{"compound": "α-cristobalite SiO2(101) with 4.9 single silanols per nm²", "system": "reaction O-H* + Fe(acac)3 → O-Fe(acac)2* + Hacac (first ligand exchange), 1.63 nm² cell", "method": "rev-vdW-DF2//r2SCAN+rVV10", "remark": "r2SCAN+rVV10 missed its lab check on barriers; a higher saddle may lie on the way; no saddle was found", "activation barrier (from the adsorbed state) [eV]": 0.61, "overall barrier (largest rise from any state to a later one, desorption included) [eV]": 0.61}
{"compound": "amorphous indium-gallium oxide (1:1 In:Ga)", "system": "O atom (bonded to 2 In and 1 Ga; 3.75 Å from the defect) at interstitial H (charge +1; as a hydroxyl; nearest metals In at 2.7 Å, In at 2.7 Å, In at 2.8 Å, Ga at 3.0 Å and Ga at 3.4 Å)", "method": "HSE06 on r2SCAN geometries", "remark": "such values missed their lab check; a learned potential made the glass", "quadrupole coupling C_Q of ¹⁷O [MHz]": 6.80}